We ran r2SCAN+rVV10 on cubic ZrN and found that its net magnetic moment μ is 0.00 μB per atom.

When LaAlN2 (I-42d, #122) is calculated with r2SCAN+rVV10, the ΔH_f is -1.49 eV/atom.

When KSiN2H (Pca21, #29) is calculated with r2SCAN+rVV10, the net magnetic moment μ is 0.00 μB per atom.

We ran r²SCAN on La2Be2SiO7 (P21) and found that its density ρ is 5.03 g/cm^3, its decomposition energy (negative if stable) is 60 meV/atom and its E_coh is 6.67 eV/atom.